Crystal & Case & Functional & Remark & Result \\
\hline
PH2 adsorbed on the Al/Ir-terminated IrAl(110) surface & - & rev-vdW-DF2 & - & net Bader charge on the adsorbate 0.04 e; work function change on adsorption (one adsorbate per 1.02 nm²) -0.37 eV; highest harmonic wavenumber of the adsorbate 2293 cm-1 \\
SiH4/NiSi(010), clean surface, Pnma setting (b shortest) & 0.89 intact molecules per nm² & r2SCAN+rVV10 & the thin slab distorts; the surface is metastable, as it has a lower form; at best metastable, as a reacted form is lower in r2SCAN+rVV10 & net Bader charge on the adsorbate -0.04 e; work function change on adsorption -0.14 eV \\
SiMe3(NMe2) adsorbed on Co(0001), with a full layer of H in fcc hollows & 1.19 intact molecules per nm² & r2SCAN+rVV10 & - & net Bader charge on the adsorbate 0.01 e; work function change on adsorption -0.42 eV; magnitude of the adsorbate's Hirshfeld spin moment 0.01 μB \\
AlMe3 adsorbed on bare α-MoO3(010) & 0.77 intact molecules per nm² & r2SCAN+rVV10 & the gap nearly closes, so it's sensitive to the cell and method; at best metastable, as a reacted form is lower in r2SCAN+rVV10 & net Bader charge on the adsorbate 0.36 e; vacuum level shift on adsorption -0.06 eV \\
graphene-adsorbed SiH2Cl2 (free-standing sheet, no substrate) & 0.77 intact molecules per nm² & r2SCAN+rVV10 & - & net Bader charge on the adsorbate 0.00 e; work function change on adsorption -0.05 eV \\
Ru(dmbd)(CO) adsorbed on Al-terminated RuAl(100) & dmbd: 2,3-dimethylbutadiene & rev-vdW-DF2 & - & net Bader charge on the adsorbate -2.05 e; work function change on adsorption (one adsorbate per 1.07 nm²) 0.15 eV; highest harmonic wavenumber of the adsorbate 3036 cm-1 \\
InMe3 adsorbed on fluorinated monoclinic HfO2(001), with 7.6 bridging F per nm² & coverage 0.95 per nm², intact & r2SCAN+rVV10 & one of several forms of this termination; the surface is metastable, as it has a lower form & net Bader charge on the adsorbate 0.13 e; vacuum level shift on adsorption -0.45 eV \\
atomic H adsorbed on Ru(0001) precovered with 1.9 acac per nm² & 1.59 nm² cell, acac: acetylacetonate & rev-vdW-DF2 & - & net Bader charge on the adsorbate -0.27 e; work function change on adsorption 0.02 eV; highest harmonic wavenumber of the adsorbate 1115 cm-1 \\
N(CH3)2* on Si-terminated tetragonal MoSi2(112) precovered with 14.5 Si*/nm² & 1.24 nm² surface supercell & rev-vdW-DF2 & the layer is metastable & net Bader charge on the adsorbate -0.71 e; work function change on adsorption -0.47 eV; highest harmonic wavenumber of the adsorbate 3001 cm-1 \\
GaEt3 adsorbed on Si(100)-(2×1), with one OH and one H on each dimer, and every OH on the same side of the row & 0.85 intact molecules per nm² & r2SCAN+rVV10 & - & net Bader charge on the adsorbate -0.04 e; vacuum level shift on adsorption 0.38 eV \\
Rh(CH2CHCH2)(CH2CHCH) adsorbed on Al/Rh-terminated RhAl(110) & - & rev-vdW-DF2 & - & net Bader charge on the adsorbate -1.02 e; work function change on adsorption (one adsorbate per 1.01 nm²) -0.85 eV; highest harmonic wavenumber of the adsorbate 3118 cm-1 \\
HCOO* on F-precovered Rh(111), 11.9 F nm⁻² & 1.01 nm² surface supercell & rev-vdW-DF2 & - & net Bader charge on the adsorbate -0.27 e; work function change on adsorption -0.73 eV; highest harmonic wavenumber of the adsorbate 3003 cm-1 \\
atomic Ir adsorbed on Ir(211) precovered with 7.3 CO per nm² & 1.09 nm² cell & rev-vdW-DF2 & the layer has a lower arrangement that the search missed & net Bader charge on the adsorbate -0.01 e; work function change on adsorption -0.10 eV; highest harmonic wavenumber of the adsorbate 152 cm-1 \\
CH3NC(CH2)NCH3 surface species on a NiSi2(111) slab with silicon termination & - & rev-vdW-DF2 & - & net Bader charge on the adsorbate -1.50 e; work function change on adsorption (one adsorbate per 1.15 nm²) -0.81 eV; highest harmonic wavenumber of the adsorbate 3062 cm-1 \\
benzaldehyde adsorbed on amorphous Si3N4 with 4.3 NH2 and 4.3 NH per nm² & 0.86 intact molecules per nm² & r2SCAN+rVV10 & one small patch, and a learned potential made the glass; the surface is metastable, as it has a lower form; at best metastable, as a reacted form is lower in r2SCAN+rVV10 & net Bader charge on the adsorbate -0.05 e; vacuum level shift on adsorption -0.20 eV \\
AsH3 adsorbed on hydroxylated wurtzite ZnO(10-10), with 3.0 terminal OH, 3.0 bridging OH and 3.0 H2O per nm² & coverage 0.75 per nm², intact & r2SCAN+rVV10 & - & net Bader charge on the adsorbate 0.03 e; vacuum level shift on adsorption -0.05 eV \\
chlorotrimethylsilane on the bare TiN(100) surface & 0.86 intact molecules per nm² & r2SCAN+rVV10 & at best metastable, as a reacted form is lower in r2SCAN+rVV10 & net Bader charge on the adsorbate -0.05 e; work function change on adsorption -0.61 eV \\
CH3CH* on Si-terminated HfSi(210) (cell axes b < c < a) & - & rev-vdW-DF2 & - & net Bader charge on the adsorbate -1.18 e; work function change on adsorption (one adsorbate per 1.07 nm²) -0.41 eV; highest harmonic wavenumber of the adsorbate 3004 cm-1 \\
MoOCl4 adsorbed on an amorphous SiO2 surface carrying 4.1 F per nm² & 0.69 intact molecules per nm² & r2SCAN+rVV10 & one small patch, and a learned potential made the glass; the surface is metastable, as it has a lower form; at best metastable, as a reacted form is lower in r2SCAN+rVV10 & net Bader charge on the adsorbate 0.03 e; vacuum level shift on adsorption -0.02 eV \\
butanal adsorbed on hydroxylated anatase TiO2(001), with 4.7 terminal OH per nm² & coverage 0.78 per nm², intact & r2SCAN+rVV10 & the real surface's reconstruction is left out; at best metastable, as a reacted form is lower in r2SCAN+rVV10; a bond of the surface opens & net Bader charge on the adsorbate -0.03 e; vacuum level shift on adsorption -0.69 eV \\
dicobalt hexacarbonyl tert-butylacetylene adsorbed on a free monolayer of h-BN & 0.74 intact molecules per nm² & r2SCAN+rVV10 & - & net Bader charge on the adsorbate -0.03 e; vacuum level shift on adsorption 0.22 eV \\
Mo(CO)6 adsorbed on H-terminated Ge(100)-(2×1) with one H per dimer atom & 0.78 intact molecules per nm² & r2SCAN+rVV10 & - & net Bader charge on the adsorbate -0.06 e; vacuum level shift on adsorption 0.00 eV \\
CO adsorbed on bare bixbyite Y2O3(111) & coverage 0.52 per nm², intact & r2SCAN+rVV10 & - & net Bader charge on the adsorbate -0.08 e; vacuum level shift on adsorption 0.02 eV \\
Mo(110) with adsorbed CCCHCO & - & rev-vdW-DF2 & - & net Bader charge on the adsorbate -2.15 e; work function change on adsorption (one adsorbate per 1.12 nm²) -0.06 eV; highest harmonic wavenumber of the adsorbate 3046 cm-1 \\
Pt(111) with adsorbed CH2CHCH & - & rev-vdW-DF2 & - & net Bader charge on the adsorbate 0.00 e; work function change on adsorption (one adsorbate per 1.29 nm²) -0.60 eV; highest harmonic wavenumber of the adsorbate 3036 cm-1 \\
GaAs(110) with one OH on each top Ga and one H on each top As, with adsorbed H2O & 0.74 intact molecules per nm² & r2SCAN+rVV10 & the surface is metastable, as it has a lower form; at best metastable, as a reacted form is lower in r2SCAN+rVV10 & net Bader charge on the adsorbate -0.01 e; vacuum level shift on adsorption -0.17 eV \\
Al(N(CH3)2)F adsorbed on Al-terminated γ-TiAl(110) & - & rev-vdW-DF2 & - & net Bader charge on the adsorbate -0.60 e; work function change on adsorption (one adsorbate per 1.37 nm²) -0.08 eV; highest harmonic wavenumber of the adsorbate 2986 cm-1 \\
CHCCHCHC surface species on a NbSi2(10-12) slab with silicon termination & - & rev-vdW-DF2 & - & net Bader charge on the adsorbate -3.46 e; work function change on adsorption (one adsorbate per 1.53 nm²) -0.34 eV; highest harmonic wavenumber of the adsorbate 3008 cm-1 \\
EtSH adsorbed on bare α-Al2O3(0001) & 0.73 intact molecules per nm² & r2SCAN+rVV10 & - & net Bader charge on the adsorbate 0.03 e; vacuum level shift on adsorption -0.51 eV \\
Cu(111) with adsorbed SiICH3 & - & rev-vdW-DF2 & some starts fell apart, so it may be short-lived & net Bader charge on the adsorbate 0.06 e; work function change on adsorption (one adsorbate per 0.9 nm²) -0.76 eV; highest harmonic wavenumber of the adsorbate 2995 cm-1 \\
SiH on Co/Si-terminated CoSi(100) with 12.8 preadsorbed Si atoms per nm² & 1.17 nm² surface supercell & rev-vdW-DF2 & the surface itself rearranges; the layer rearranges into a higher form than its reference, and a lower one may exist & net Bader charge on the adsorbate 0.06 e; work function change on adsorption 0.05 eV; highest harmonic wavenumber of the adsorbate 2100 cm-1 \\
PO surface species on a Mo3Si(110) slab with silicon termination & - & rev-vdW-DF2 & - & net Bader charge on the adsorbate -1.00 e; work function change on adsorption (one adsorbate per 1.35 nm²) 0.22 eV; highest harmonic wavenumber of the adsorbate 708 cm-1 \\